First-principles data

When CaSO4 (F-43m) (uniaxial strain ∥ [001]: +1%) is calculated with GGA-PBEsol, the strain-induced change in total energy is 0.066 meV/atom and the tension-positive uniaxial stress is 0.087 GPa.
When ordered Ge1.5Si1.5N4 (P-6) (uniaxial strain ∥ [1-100]: -1.5%) is calculated with PET-OMat-S (machine-learned potential), the strain-induced change in total energy is 2.117 meV/atom and the tension-positive uniaxial stress is -3.804 GPa.
We ran GFN1-xTB (tight binding) on ordered Ga0.5Al0.5P (P3m1) ((11-20) plane strained biaxially by -2.4%) and found that its strain-induced change in total energy is 11.14 meV/atom and its half-trace of the in-plane stress tensor (compression negative) is -3.432 GPa.
When Cd4SSe2Te (Pmm2) (uniaxial strain ∥ [010]: +2%) is calculated with GGA-PBEsol, the strain-induced change in total energy is 1.442 meV/atom and the tension-positive uniaxial stress is 0.861 GPa.
When MgPbZr2S6 (Pmm2) ((100) plane strained biaxially by +1%) is calculated with PET-OMAD-S (machine-learned potential), the strain-induced change in total energy is 0.980 meV/atom and the half-trace of the in-plane stress tensor (compression negative) is 0.618 GPa.
When an ultrathin sheet of TiBr3 (uniaxial strain ε_xx = -1.5%, x ∥ shortest lattice vector) is calculated with PET-OMat-S (machine-learned potential), the strain-induced change in total energy is 0.551 meV/atom and the uniaxial stress as force per unit width (positive for tension) is -0.277 N/m.
We ran MACE-MPA-0 (machine-learned potential) on Ga7P6As (Imm2) (uniaxial strain ∥ [100]: -1%) and found that its strain-induced change in total energy is 0.744 meV/atom and its tension-positive uniaxial stress is -1.127 GPa.
When Li2BiAsF12 (P-1) ((001) plane strained biaxially by -0.8%) is calculated with SevenNet-l3i5 (machine-learned potential), the strain-induced change in total energy is 0.220 meV/atom and the half-trace of the in-plane stress tensor (compression negative) is -0.322 GPa.
When ordered Zr0.75Hf0.25O2 (P-4m2) ((110) plane strained biaxially by +3%) is calculated with SevenNet-0 (machine-learned potential), the strain-induced change in total energy is 19.78 meV/atom and the half-trace of the in-plane stress tensor (compression negative) is 8.532 GPa.
When ordered SnSe0.5Te0.5 (R-3m) (uniaxial strain ∥ [1-100]: +1.5%) is calculated with PET-OMat-S (machine-learned potential), the strain-induced change in total energy is 0.727 meV/atom and the tension-positive uniaxial stress is 0.520 GPa.
We ran MACE-MPA-0 (machine-learned potential) on SrInGe (Pnma) (uniaxial strain ∥ [100]: +1%) and found that its strain-induced change in total energy is 0.422 meV/atom and its tension-positive uniaxial stress is 0.489 GPa.
When 3R-MoS2 (R3m) ((0001) plane strained biaxially by +2.25%) is calculated with PBE+D3(BJ), the strain-induced change in total energy is 14.22 meV/atom and the half-trace of the in-plane stress tensor (compression negative) is 5.908 GPa.
When Bi2Se3 (Pnma) ((100) plane strained biaxially by +2%) is calculated with PBE+D3(BJ), the strain-induced change in total energy is 5.082 meV/atom and the half-trace of the in-plane stress tensor (compression negative) is 1.454 GPa.
We ran GFN1-xTB (tight binding) on Si2GeSn (R3m) (+1.5% shear strain between [11-20] and [0001]) and found that its strain-induced change in total energy is 0.453 meV/atom and its σ_shear is 0.384 GPa.
We ran rigid-ion Morse (force field) on Mg2ZnO3 (I4/mmm) (+0.8% biaxial strain in the (001) plane) and found that its strain-induced change in total energy is 1.187 meV/atom and its half-trace of the in-plane stress tensor (compression negative) is 2.486 GPa.
When SnCdTe2 (R3m) (shear strain of +4.5% between the [1-100] and [11-20] directions) is calculated with PBE+D3(BJ), the strain-induced change in total energy is 2.683 meV/atom and the σ_shear is 0.549 GPa.
When SnGeSi2O8 (Pmmm) (shear strain of +2.25% between the [100] and [001] directions) is calculated with SevenNet-0 (machine-learned potential), the strain-induced change in total energy is 1.495 meV/atom and the σ_shear is 2.213 GPa.
We ran MACE-MPA-0 (machine-learned potential) on NbTi3O8 (Pmm2) (+4.5% biaxial (100) strain at constant perpendicular cell length) and found that its strain-induced change in total energy is 45.70 meV/atom and its half-trace of the in-plane stress tensor (compression negative) is 8.578 GPa.
We ran PET-OMat-S (machine-learned potential) on Cr3P (I-42m) (-3% biaxial strain in the (110) plane) and found that its strain-induced change in total energy is 29.63 meV/atom and its half-trace of the in-plane stress tensor (compression negative) is -14.74 GPa.
We ran Tersoff (force field) on B3 ZnO (uniaxial strain ∥ [111]: -1.5%) and found that its strain-induced change in total energy is 1.224 meV/atom and its tension-positive uniaxial stress is -2.205 GPa.
When an ultrathin sheet of ZrSnSe4 (biaxial strain ε_∥ = +1.2%) is calculated with r²SCAN, the strain-induced change in total energy is 2.727 meV/atom and the mean in-plane 2D stress (positive = tensile) is 0.864 N/m.
When ordered CdSe0.5Te0.5 (R3m) ((0001) plane strained biaxially by +1%) is calculated with GGA-PBEsol, the strain-induced change in total energy is 1.241 meV/atom and the half-trace of the in-plane stress tensor (compression negative) is 0.761 GPa.
We ran GGA-PBEsol on θ-Al2O3 ((001) plane strained biaxially by -3%) and found that its strain-induced change in total energy is 18.92 meV/atom, its half-trace of the in-plane stress tensor (compression negative) is -10.02 GPa and its harmonic mean of the directional hole effective masses is 3.902 mₑ.
We ran PET-OMat-S (machine-learned potential) on La2Co3 (Cmce) ((001) plane strained biaxially by -1%) and found that its strain-induced change in total energy is 0.716 meV/atom and its half-trace of the in-plane stress tensor (compression negative) is -0.617 GPa.